Computed values

Al/Ni-terminated NiAl(110): Al(Me-amd)(C2H5)* -> Al(C2H5)* + Me-amd* (Me-amd: N,N'-dimethylacetamidinate) was studied in harmonic transition-state theory on optB88-vdW//rev-vdW-DF2 (remark: the same calculation in rev-vdW-DF2 missed its lab check on barriers; DFT didn't follow the whole path), where its log10(k1/s⁻¹), forward step, T = 200 °C equals 4.9, its log10(k1/s⁻¹), forward step, T = 300 °C equals 6.1, its log10(k1/s⁻¹), forward step, T = 400 °C equals 6.9 and its common logarithm of the rate constant of the back reaction in s⁻¹ per site, at 300 °C and unit coverages equals 10.1.